Computed values

Ba8PtHf7O24 [P-3m1] by r2SCAN+rVV10 => density 8.28 g/cm³, cohesive energy E$_c$ 6.94 eV per atom
PrCu2Ga3 [P6/mmm] by r2SCAN (remark: 4f levels left out) => theoretical E$_{gap}$ 0.00 eV